First-principles data

At the HSE06 level, CsTa(BO3)2 in R-3m shows a net spin moment of 0.0 μB/atom.
At the r2SCAN+D4 level, BN (boron nitride) in F-43m, #216 shows a heat of formation of -1.4 eV per atom. When it is measured, the formation enthalpy is -266.8 kJ/mol (cubic (c-BN), 298 K, fluorine combustion calorimetry).
According to r2SCAN fit to orders, mean field, Cr$_{2}$SeS$_{2}$ in C2/c, #15 (transition: Curie) has a mean-field Curie temperature from energy mapping of 347 K.
At the PET-OMAD, harmonic (on a structure that the potential relaxed and DFT didn't) level, PtBaSb in P-6m2, #187 (element: Sb) shows a lowest zone-center optical phonon frequency (MLIP, imaginary shown as negative) of 41 cm-1, a MLIP highest zone-center phonon frequency without the non-analytical correction of 178 cm-1, a MLIP-predicted frequency of the softest cell-doubling mode (negative for an unstable mode) of 41 cm-1, a MLIP minimum phonon frequency ω$_{min}$ (negative if imaginary, otherwise 0) of 0 cm-1, a maximum phonon frequency (machine-learning potential) of 181 cm-1 and a ⟨ω$_{ph}$⟩ (ML potential) of 91 cm-1.
At the a relaxation time of 10 fs in r2SCAN with spin-orbit coupling level, ordered LaAs$_{0.25}$P$_{0.75}$ in Pm-3m, #221 (temperature: 300, doping: 20) shows a doping-optimized n-type power factor at 300 K for a 10 fs scattering time of 7.7 μW/(cm K²) and a power factor S²σ at optimal hole doping at 300 K for a relaxation time of 10 fs of 6.8 μW/(cm K²).
At the r2SCAN level, HfOF$_{2}$ (hafnyl fluoride) in P3$_{1}$21, #152 shows an atomic volume of 17 Å³/atom.
At the r2SCAN level, rhombohedral Ni3Se2 in R32 shows a Drude plasma frequency calculated with r2SCAN of 3.29 eV, a r2SCAN square-wire resistivity ρ (w = 8 nm, T = 300 K) of 34.9 μΩ-cm, an electrical resistivity due to phonon scattering at 77 K, calculated with Ziman's formula and the r2SCAN functional of 2.17 μΩ-cm, a temperature coefficient of the phonon-limited resistivity at 300 K in r2SCAN of 0.37 % per K, a Drude relaxation time at 300 K (r2SCAN) of 27.0 fs and a resistivity anisotropy ρ$_{max}$/ρ$_{min}$ of 1.12.
According to r2SCAN, Li6NiSi2 in P3m1 has a crystallographic density D$_{x}$ of 2.21 g/cm^3, an energy above the lowest-energy combination of other phases of 74 meV/atom, a cohesive energy of 2.84 eV per atom and a total density of states (TDOS) at E$_{F}$ of 0.31 per eV per atom.
At the PBE with spin-orbit coupling, by independent particles and with the shift to HSE06's gap, at 589 nm level, GaAuO$_{3}$ in Pmma, #51 (gap: HSE06, wavelength: 589, thickness: 500) shows an index of refraction at λ = 589 nm with spin–orbit interaction (if hν is below the direct bandgap) of 2.44 and a SOC-included birefringence at 589 nm (if the photon energy is less than the direct gap) of 0.601.
At the r2SCAN level, Eu$_{2}$H$_{3}$Cl in P-3m1, #164 (remark: the magnetic order is undecided) shows a largest atomic magnetic moment of 6.64 μ_B, a net magnetization of 1.73 T and an energy change from FM to the most stable non-FM ordering of 0.0 meV per magnetic atom.
According to HSE06, SrHI (strontium hydride iodide) in P4/nmm, #129 has a theoretical minimum direct band gap of 4.20 eV.
According to PBEsol, NdRu2Rh2B4 in P-4 has a transport spin polarization (negative if minority spins dominate) of 0.0 % and a plasma frequency anisotropy ω$_{p}$,max/ω$_{p}$,mid of 2.8.
At the r2SCAN+rVV10 level, YSbTe in P4/nmm, #129 shows a crystallographic density D$_{x}$ of 6.71 g/cm^3, an energy above the lowest-energy combination of other phases of -68 meV/atom, a cohesive energy of 4.53 eV per atom and a total density of states (TDOS) at E$_{F}$ of 0.17 per eV per atom.
According to r2SCAN, NaGeP in R3m, #160 has a high-frequency dielectric constant of 9.02, a minimum optical vibrational frequency of 101 cm-1, an ω$_{max}$(Γ) with LO–TO splitting of 375 cm-1 and a frequency of Na vibrating in phase with its periodic images of 121 cm-1.
According to r2SCAN, Zr$_{4}$C$_{3}$O in R-3m, #166 has a heat of formation of -1.5 eV per atom.
According to r2SCAN+rVV10, LaPSeS3 in P21/c has an energy above the lowest-energy combination of other phases of 26 meV/atom.